Computed values

Crystal  Theory  Remark  Thermochemical onset at 0 K [eV]
gas-phase reaction e + HfCl(NH₂) → Hf(NH₂) + Cl⁺ + 2e  CCSD(T)//ωB97X-D3(BJ)  not checked against measurements; the spin-orbit correction may lower a closed shell slightly too much  18.13